DFT results

r²SCAN predicts that Cu→Ru substitution (Cu in place of Ru) at the Σ3 (111)[1-10] symmetric tilt GB in CsCl-structure RuAl (substituting for Ru 2.6 Å from the boundary plane, one solute atom per 0.62 nm²) (remark: not checked against measurements) has a segregation energy from substitutional solution in the RuAl bulk (negative when the solute is bound) of 0.20 eV.